First-principles data

Calculations on BiGe₂Te₄ (space group Cmcm) with r²SCAN+rVV10 yield a first-neighbor distance r(Ge–Te) of 2.80 Å and a first-neighbor distance r(Bi–Te) of 2.99 Å.
Calculations on Pt(NH₃)₂(OH)Cl·H₂O (space group P2₁/c) with r²SCAN+rVV10 yield a splitting of the top two valence bands of 0.00 eV.
Calculations on AgGaSnSe₄ (space group I-4) with r²SCAN+rVV10 yield a second-order elastic constant C11 of 47.6 GPa, a second-order elastic constant C12 of 21.4 GPa, a second-order elastic constant C13 of 30.9 GPa, a second-order elastic constant C33 of 50.5 GPa, a second-order elastic constant C44 of 25.4 GPa and a second-order elastic constant C66 of 21.9 GPa.
With r2SCAN, we obtain for Cu₂CdGeSe₃S (space group Cm) a splitting of the top two valence bands of 0.00 eV.
Calculations on SrGdFe₄C₄ (space group P4/mmm) with r2SCAN yield a partial DOS of Sr 4d states at E_F per eV and Sr atom of 0.22, a partial DOS of Gd 5d states at E_F per eV and Gd atom of 0.35, a partial DOS of Gd 4f states at E_F per eV and Gd atom of 0.078, a partial DOS of Fe 3d states at E_F per eV and Fe atom of 0.74 and a partial DOS of C 2p states at E_F per eV and C atom of 0.15.
With r²SCAN+rVV10, we obtain for C₁₄H₁₀BrN₃ (space group Cc) a density-of-states mass of conduction electrons of 6.7 m₀, an effective density of states for electrons at room temperature of 4.3e+20 cm⁻³, an energy distance from the lowest conduction band to the next of 0.00 eV, an effective hole mass of 4.9 m₀, a density-of-states mass m_d* for holes of 7.1 m₀ and a N_V (300 K) of 4.8e+20 cm⁻³.
With HSE06, we obtain for CdAs (space group Pbca) a calculated minimum direct energy gap of 0.85 eV and a calculated energy gap including spin-orbit interaction of 0.62 eV.
Calculations on Sr₃CoRuO₆ (space group C2/c) with r²SCAN+U yield a Pugh's ductility index (B/G) of 1.95, a longitudinal sound velocity of 5.75 km s⁻¹, a transverse sound velocity of 3.18 km s⁻¹, a Debye velocity of 3.54 km s⁻¹, a Θ_D of 442 K and a κ_min of 1.2 W/mK.
With r2SCAN, we obtain for Ir2ZnB2 (space group I4/mmm) a 400–700 nm absorption cross section per volume of a sphere in water in the small-particle limit of 9.9 μm²/μm³ and a 700–1350 nm absorption cross section per volume of a sphere in water in the small-particle limit of 5.7 μm²/μm³.
Calculations on Sc₂Rh₄GaGe (space group P4/mmm) with r2SCAN yield a density of states at the Fermi energy of 0.56 per eV per atom.
With r²SCAN+rVV10, we obtain for C₂H₄AgN₃S₂ (space group P2₁/c) a first-neighbor distance r(N–H) of 1.01 Å, a first-neighbor distance r(C–N) of 1.17 Å, a first-neighbor distance r(C–S) of 1.65 Å and a first-neighbor distance r(Ag–S) of 2.47 Å.
Calculations on C₄H₁₆Cl₄N₂O₂Pd (space group P2₁/c) with r²SCAN+rVV10 yield an energy above the ground-state hull of 90 meV per atom, an atomization energy per atom of 3.77 eV per atom and a calculated density of 2.09 g/cm^3.
With r²SCAN+rVV10, we obtain for C₁₁H₁₁F₅O₃S (space group P-1) an energy above the ground-state hull of 351 meV per atom, an atomization energy per atom of 4.61 eV per atom and a calculated density of 1.82 g/cm^3.
Calculations on C3H5N9O4 (space group P21/m) with r²SCAN+rVV10 yield a calculated band gap of 1.8 eV.
With r2SCAN, we obtain for Cs₂AgAu (space group Amm2) a real dielectric function ε_1(633 nm) of 3.0 and an optical dielectric constant (imaginary part, 633 nm) of 7.8.
With r²SCAN+rVV10, we obtain for GdYAs₂ (space group R-3m) a gadolinium site moment of 7.02 Bohr magnetons and an arsenic site moment of -0.05 Bohr magnetons.